First-principles data

At the r2SCAN+rVV10 level, Ti5Ni3 (space group R-3m) (remark: the magnetic order is undecided) shows a magnetic moment of 0.20 Bohr magnetons per atom. According to HSE, β-manganese pyrovanadate (space group C2/m) has a magnetic moment of 0.00 Bohr magnetons per atom. At the r2SCAN+U level, sarcopside-type iron(II) phosphate (remark: the magnetic order is undecided) shows a magnetic moment of 0.31 Bohr magnetons per atom. At the r²SCAN level, lead (Pb) (space group Fm-3m) shows a magnetic moment of 0.00 Bohr magnetons per atom. According to r²SCAN, zincblende indium phosphide (space group F-43m) has a magnetic moment of 0.00 Bohr magnetons per atom. According to r2SCAN+rVV10, Ag3MoSe4 (space group P-43m) has a magnetic moment of 0.12 Bohr magnetons per atom. According to HSE, BaW2O6 (space group Cmcm) has a magnetic moment of 0.11 Bohr magnetons per atom. At the r²SCAN level, CaHgZn2S4 (space group I-42m) shows a magnetic moment of 0.00 Bohr magnetons per atom. According to r²SCAN, half-Heusler TaCoSn (space group F-43m) has a magnetic moment of 0.00 Bohr magnetons per atom. According to r²SCAN, V4GaC3 (space group P63/mmc) has a magnetic moment of 0.00 Bohr magnetons per atom. At the r²SCAN level, CuPdS2 (space group P42/mmc) shows a magnetic moment of 0.00 Bohr magnetons per atom. According to r2SCAN+rVV10, La8PbBi5 (space group I-4) has a magnetic moment of 0.34 Bohr magnetons per atom. According to r²SCAN, thorium titanate (ThTi2O6) (space group P-31m) has a magnetic moment of 0.00 Bohr magnetons per atom. According to r2SCAN+rVV10, Li2HfSe3 (space group C2/m) has a magnetic moment of 0.00 Bohr magnetons per atom. According to HSE, PbTi2O6 (space group C2/m) has a magnetic moment of 0.00 Bohr magnetons per atom. According to r²SCAN, K3Ir2H9 (space group P6_3/mmc) has a magnetic moment of 0.00 Bohr magnetons per atom. According to r²SCAN, Eu2AgGa7 (space group P-4m2) (remark: the magnetic order is undecided) has a magnetic moment of 0.00 Bohr magnetons per atom. At the r²SCAN level, Sc3CoP2 (space group Pnma) shows a magnetic moment of 0.00 Bohr magnetons per atom. According to r²SCAN, Li2SrSiSe4 (space group I-42m) has a magnetic moment of 0.00 Bohr magnetons per atom. At the r²SCAN level, LaIr2Ga3 (space group Cmcm) shows a magnetic moment of 0.00 Bohr magnetons per atom. According to r²SCAN, Ca2RhO4 (space group Cmce) (remark: the magnetic order is undecided) has a magnetic moment of 0.14 Bohr magnetons per atom. At the r2SCAN+rVV10 level, RbSc5Te8 (space group C2/m) shows a magnetic moment of 0.00 Bohr magnetons per atom. According to r²SCAN, LiCu2 (space group Immm) has a magnetic moment of 0.00 Bohr magnetons per atom. According to r²SCAN, La4Pd3Pb4 (space group R3) has a magnetic moment of 0.00 Bohr magnetons per atom. According to r²SCAN, Al2Si2O7 (space group C2/c) has a magnetic moment of 0.00 Bohr magnetons per atom. At the r²SCAN level, ordered Sr0.25Ca0.75O (space group Cmmm) shows a magnetic moment of 0.00 Bohr magnetons per atom. According to r²SCAN, Li5Ni3N3 (space group P-62m) has a magnetic moment of 0.00 Bohr magnetons per atom. At the r²SCAN level, ordered MgTe0.8S0.2 (space group Immm) shows a magnetic moment of 0.00 Bohr magnetons per atom. According to r2SCAN+rVV10, BaPd2Sn (space group P6_3/mmc) has a magnetic moment of 0.00 Bohr magnetons per atom. At the PBE0 level, La2WO6 (space group I-42m) shows a magnetic moment of 0.00 Bohr magnetons per atom. At the r2SCAN+rVV10 level, CuCdGaS3 (space group Cm) shows a magnetic moment of 0.00 Bohr magnetons per atom. According to r²SCAN, NaSr2Ta3O9 (space group P-3m1) has a magnetic moment of 0.00 Bohr magnetons per atom.